Calculated properties

AlB5As6 (space group P-6m2)
functional: DFT-LDA
computed band gap: 0.52 eV

GeSi<sub>7</sub>C<sub>8</sub> (space group Cm, monoclinic)
functional: SevenNet-0 (machine-learned potential)
formation energy: -0.19 eV atom⁻¹

GaInAsBi (space group R3m, rhombohedral)
functional: HSE06+D3(BJ)
computed band gap: 0.00 eV

cubic double perovskite Sr<sub>2</sub>GaSbO<sub>6</sub>
functional: HSE06@PBE
computed direct gap E<sub>g</sub>,dir: 2.827 eV